Crystal	Space group	Case	Functional	Result
LiMgSn	#194	-	GGA-PBEsol	a-axis length 4.893 Å; unit-cell parameter c 6.233 Å; density 3.853 g/cm3; mean nearest-neighbour (NN) spacing 2.922 Å
In2Ga3AlN6	#156	-	GGA-PBEsol	a-axis length 3.278 Å; unit-cell parameter c 16.16 Å; density 6.070 g/cm3; mean nearest-neighbour (NN) spacing 1.957 Å
ordered Hg0.5Zn0.5Se	#160	+2% (0001) biaxial strain	GGA-PBEsol	a-axis length 4.232 Å; unit-cell parameter c 20.22 Å; density 6.735 g/cm3; mean nearest-neighbour (NN) spacing 2.510 Å; shortest Zn–neighbor distance in the first coordination shell 2.434 Å; maximum first-shell bond length around zinc 2.532 Å
Hf2Zr2N3	R3m	-0.8% biaxial strain in the (0001) plane	GGA-PBE	a-axis length 3.195 Å; unit-cell parameter c 32.11 Å; density 10.21 g/cm3; mean nearest-neighbour (NN) spacing 2.258 Å; shortest Hf–neighbor distance in the first coordination shell 2.228 Å; maximum first-shell bond length around hafnium 2.295 Å
CuSn2SbBr8	P4mm	-	rev-vdW-DF2	a-axis length 5.412 Å; unit-cell parameter c 13.13 Å; density 4.586 g/cm3; mean nearest-neighbour (NN) spacing 2.778 Å
MgZn5O6	C222	-	GGA-PBEsol	a-axis length 4.558 Å; unit cell dimension b 13.68 Å; unit-cell parameter c 4.559 Å; density 5.225 g/cm3; mean nearest-neighbour (NN) spacing 1.971 Å; shortest Mg–neighbor distance in the first coordination shell 1.966 Å
Hf2TiN3	Immm	-1.5% biaxial strain in the (010) plane	GGA-PBEsol	a-axis length 3.078 Å; unit cell dimension b 4.439 Å; unit-cell parameter c 9.213 Å; density 11.79 g/cm3; mean nearest-neighbour (NN) spacing 2.158 Å; shortest Ti–neighbor distance in the first coordination shell 2.151 Å
Sn5SSe4	R-3m	-	GGA-PBEsol	a-axis length 4.179 Å; unit-cell parameter c 51.10 Å; density 6.069 g/cm3; mean nearest-neighbour (NN) spacing 2.945 Å; shortest Sn–neighbor distance in the first coordination shell 2.888 Å; maximum first-shell bond length around tin 2.971 Å